With r²SCAN+D3(BJ), we obtain for a sheet of WMoSe3Te (C2/m) (1 layer) a CBM effective mass of 0.47 mₑ. With PBE, we obtain for a (100)-oriented surface of orthorhombic rhodium germanide (8.6 Å thick layer) a mean NN distance of 2.469 Å, a film thickness measured between the outermost atomic centers of 7.602 Å and a shortest nearest-neighbor distance of 2.434 Å. With PBEsol, we obtain for a cadmium-on-copper substitution in stannite copper manganese tin sulfide (1 of 8 replaced) a substitutional energy of 0.00 eV. With PBEsol, we obtain for a (111)-oriented surface of gray tin (tin) (film thickness: 18.8 Å, termination: H) a γ (relative to bulk and molecular H2) of 0.389 J m-2. Calculations on the neutral aluminum vacancy (site 4 of 4) in Al9Ti2W (P4/mmm, tetragonal) (24-atom supercell, elemental reference states) with PBEsol yield a defect formation energy of 1.47 eV. With HSE06@PBE, we obtain for a freestanding sheet of PtS3SeSn (Pm, monoclinic) (number of layers: 2) (remark: doubtful) an IP of 6.66 eV. With PBEsol, we obtain for CdHgTe2 (P-4m2, tetragonal) a lattice parameter a of 4.602 Å, a c-axis lattice parameter of 6.503 Å, a D_calc of 6.851 g cm⁻³, a mean NN distance of 2.815 Å and an average distance between Cd and its 4 nearest neighbours of 2.813 Å. Calculations on Al2InN3 (P3m1, trigonal) with PBEsol yield a lattice parameter a of 3.244 Å and a c-axis lattice parameter of 15.88 Å. With LDA, we obtain for Sn3Ge3Se2STe3 (Cm) an energy relative to the composition-weighted average of SnGeSeTe and SnGeSTe in their R3m forms of 2.184 meV atom⁻¹. With optB86b-vdW, we obtain for the (001) surface of Zn2C (P42/mnm) (4.9 Å film) a calculated bandgap energy of 0.00 eV. With LDA, we obtain for a (100)-oriented surface of B2CoNi (Pmn21, orthorhombic) (8.9 Å thick layer) a D(EF) of 0.582 states/eV per atom. Calculations on CHfN2Ti2 (Imm2, orthorhombic) with r²SCAN yield a volume of 10.5 Å³/atom. With r²SCAN, we obtain for a neutral iron-on-nickel antisite (site 2 of 2) in B4CoFeNi2 (Pm, monoclinic) (cell size N_atoms = 32) (remark: doubtful: the average over energy may be far from the value at the Fermi level itself, and can even change the other way) a near-Fermi-level density of states (DOS, window half-width ≈ 0.4 eV) of 0.371 states/eV per atom. Calculations on a freestanding sheet of MoO10V2W (P-4, tetragonal) (number of layers: 2) with PBE yield an IP of 5.86 eV. With PBE, we obtain for a lead-on-aluminum substitution in Al2LaO6Y (Imm2, orthorhombic) (1 of 8 replaced) a substitutional energy of 8.86 eV. Calculations on Ag3Cu2In (P-6m2, hexagonal) with PBE yield a near-Fermi-level density of states (DOS, window half-width ≈ 0.4 eV) of 0.292 states/eV per atom.